Calculations on the point defect O_i⁰ in orthorhombic AlB4Cr2V (Pmmm) (32-atom cell, from the pure elements) with HSE06 hybrid DFT (remark: doubtful: it includes the strain energy of another functional's geometry) yield an E_form of -1.58 eV.
Calculations on the point defect V_Si⁰ in tetragonal MgNiSi (I4/mmm) (30-atom cell, from the pure elements) with DFT-LDA (remark: doubtful: it includes the strain energy of another functional's geometry) yield an E_form of 1.77 eV.
Calculations on the point defect V_Sc⁰ in tetragonal MgNiSc (P4/mmm) (24-atom cell, from the pure elements) with HSE06 hybrid DFT (remark: doubtful: it includes the strain energy of another functional's geometry) yield an E_form of 2.38 eV.
With SevenNet-l3i5 (machine-learned potential), we obtain for a neutral Ti-on-W antisite in Ti3WAl2 (P4/mmm) (24-atom cell, from the pure elements) an E_form of 0.59 eV.
Calculations on the point defect V_Pd⁰ (site 1 of 4) in tetragonal Ag2MoPd9 (P4/mmm) (24-atom cell, from the pure elements) with r2SCAN meta-GGA yield an E_form of 1.58 eV.
With MACE-MPA-0 (machine-learned potential), we obtain for a neutral In vacancy in InAlI4 (P21/m) (24-atom cell, from the pure elements) (remark: doubtful: it includes the strain energy of another functional's geometry) an E_form of 0.86 eV.
Calculations on a neutral Pd vacancy (site 3 of 4) in LaHf2Pd9 (P4/mmm) (24-atom cell, from the pure elements) with MACE-MPA-0 (machine-learned potential) yield an E_form of 2.39 eV.
With AM05, we obtain for a neutral As vacancy (next to 4 Ga) in InGa2AsSb2 (Pm) (24-atom cell, from the pure elements) (remark: doubtful: it includes the strain energy of another functional's geometry) an E_form of 2.54 eV.